Simulation summary

1. AgIn3S8Sn2 in R3m, rhombohedral: r²SCAN (remark: doubtful: the average over energy may be far from the value at the Fermi level itself, and can even change the other way) density of states within about 0.4 eV of the Fermi level 0.082 states/eV per atom